Compound	Case	Theory	Remark	log10 of the reverse rate constant in s⁻¹ at 300 °C, per site at unit coverages
reaction H2O2* → 2 OH* on Mo(110) precovered with 1.1 PhMe per nm²	1.75 nm² cell	harmonic transition-state theory on r2SCAN+rVV10//rev-vdW-DF2	the same calculation in rev-vdW-DF2 missed its lab check on clean surfaces' barriers; a lower path, on which other bonds change too, may exist; no saddle, as the path falls straight to the products; may be too fast, as any rise to the separated fragments isn't counted; a reactant or product has no intact minimum	-34.5